First-principles data

amorphous HfO2 with 6.7 F per nm², surface Hf atom (bonded to 5 O, F and H; 3.4 Å below the adsorbate-free surface's top heavy atom) beside intact adsorbed SiHMe3, coverage 0.84 per nm² by r²SCAN ΔSCF on r²SCAN+rVV10 geometries (remark: its lab check passed, but had no case like this; one small patch, and a learned potential made the glass; the surface is metastable, as it has a lower form; less sure for a transition metal in a compound) -> Hf 4f7/2 core-level shift with respect to the substrate line 0.62 eV, initial-state term of ΔEB(Hf 4f7/2) relative to the substrate line 0.58 eV, core-hole screening contribution to the Hf 4f7/2 BE shift relative to the substrate signal 0.04 eV